| Crystal | Space group | Case | Functional | Result | experiment |
|---|---|---|---|---|---|
| ZnNiYSi$_{2}$ | I$\bar{4}$m2 | - | r2SCAN | lowest optical phonon frequency at Γ (imaginary shown as negative) 117.3 cm^-1 | - |
| Tl$_{2}$Al$_{2}$SSe$_{3}$ | P3m1 | - | MACE-MPA-0 (machine-learned potential) | lowest optical phonon frequency at Γ (imaginary shown as negative) 25.43 cm^-1 | - |
| Ga2Sb | P63/mmc | +2.4% uniaxial strain along [0001], other dimensions held | r2SCAN | lowest optical phonon frequency at Γ (imaginary shown as negative) -71.93 cm^-1 | - |
| barium triselenide | P4/mbm | - | PET-OMat-S+D3(BJ) (machine-learned potential) | lowest optical phonon frequency at Γ (imaginary shown as negative) -89.74 cm^-1 | - |
| In3AlPAs3 | R3m | +3% uniaxial strain along [1-100], other dimensions held | r2SCAN | lowest optical phonon frequency at Γ (imaginary shown as negative) 39.35 cm^-1 | - |
| InAgAuPd | Pmmm | - | PET-OMat-S (machine-learned potential) | lowest optical phonon frequency at Γ (imaginary shown as negative) 80.53 cm^-1 | - |
| Zn$_{2}$RuLa$_{3}$ | P4/mmm | - | HISS | lowest optical phonon frequency at Γ (imaginary shown as negative) 53.83 cm^-1 | - |
| MgInAlSe4 | I-4 | +1% biaxial strain in the (110) plane | r2SCAN | lowest optical phonon frequency at Γ (imaginary shown as negative) 69.97 cm^-1; mean high-frequency relative permittivity 5.293; long-wavelength index of refraction (isotropic average) 2.301 | - |
| Cd$_{3}$MgSSe$_{3}$ | R3m | +2% biaxial strain in the (0001) plane | HSE06 | lowest optical phonon frequency at Γ (imaginary shown as negative) 32.21 cm^-1 | - |
| Bi$_{2}$AuGa | R3m | at 3 GPa | PET-MAD-S 1.6 (machine-learned potential) | lowest optical phonon frequency at Γ (imaginary shown as negative) 26.07 cm^-1 | - |
| MoWNbTa | I4/mmm | -0.5% biaxial strain in the (001) plane | PBEsol | lowest optical phonon frequency at Γ (imaginary shown as negative) 122.9 cm^-1 | - |
| ordered CdS$_{0.8}$Te$_{0.2}$ | R3m | - | LDA | lowest optical phonon frequency at Γ (imaginary shown as negative) 19.21 cm^-1 | - |
| Pb4SnS3Se2 | Imm2 | - | r2SCAN | lowest optical phonon frequency at Γ (imaginary shown as negative) -119.7 cm^-1 | - |
| Ga4SnSb2Se | I-42m | - | PET-OMAD-S (machine-learned potential) | lowest optical phonon frequency at Γ (imaginary shown as negative) 50.56 cm^-1; average κ$_{L}$ at room temperature 8.600 W/mK; in-plane (⊥ c) lattice thermal conductivity at room temperature 9.189 W/mK; c-axis component of the lattice thermal conductivity tensor at room temperature 7.421 W/mK; mean phonon thermal conductivity κ$_{ph}$ at room temperature, excluding phonon-isotope scattering 8.731 W/mK | - |
| Cu$_{2}$GeSSe$_{2}$ | Cmc2$_{1}$ | +2.4% biaxial strain in the (010) plane | r2SCAN | lowest optical phonon frequency at Γ (imaginary shown as negative) 56.06 cm^-1 | - |
| PbZnAg$_{2}$S$_{2}$Te$_{2}$ | Fmm2 | - | PET-OMAD-S (machine-learned potential) | lowest optical phonon frequency at Γ (imaginary shown as negative) 36.78 cm^-1 | - |
| hexagonal barium bromide | - | +3% uniaxial strain along [1-100] | PBEsol | lowest optical phonon frequency at Γ (imaginary shown as negative) 38.97 cm^-1; mean high-frequency relative permittivity 3.873; long-wavelength index of refraction (isotropic average) 1.968 | unstrained BaBr2 (Pnma): refractive index 1.75 (single value) |
| BaMnWO6 | P312 | -1% uniaxial strain along [11-20] | HSE06 | lowest optical phonon frequency at Γ (imaginary shown as negative) 73.52 cm^-1 | - |
| IrYSi$_{3}$ | I4mm | - | PET-OMat-S (machine-learned potential) | lowest optical phonon frequency at Γ (imaginary shown as negative) 112.8 cm^-1 | - |
| hexagonal Sc3In | P63/mmc | - | HSE06 | lowest optical phonon frequency at Γ (imaginary shown as negative) 94.66 cm^-1 | - |
| Sc3MgGa2 | P4/mmm | - | r2SCAN | lowest optical phonon frequency at Γ (imaginary shown as negative) 105.5 cm^-1 | - |
| ZrBaSb$_{2}$O$_{8}$ | P$\bar{3}$m1 | - | PBEsol | lowest optical phonon frequency at Γ (imaginary shown as negative) -74.58 cm^-1; mean high-frequency relative permittivity 3.694; long-wavelength index of refraction (isotropic average) 1.922; signed birefringence (n$_{ε}$ − n$_{ω}$) -0.044 | - |
| In2GeO | I-42d | - | MACE-MPA-0 (machine-learned potential) | lowest optical phonon frequency at Γ (imaginary shown as negative) -32.95 cm^-1 | - |
| TiSe$_{2}$Cl$_{2}$ | P$\bar{1}$ | - | rVV10 | lowest optical phonon frequency at Γ (imaginary shown as negative) 64.03 cm^-1 | - |